First-principles data

1. ordered YTe1.25Se0.75 in Fmm2: DFT (PBEsol) (remark: doubtful: the cell and its end members may not have kept one structure) ΔE_mix vs. P4/nmm YTe2 and P4/nmm YSe2 32.64 meV per atom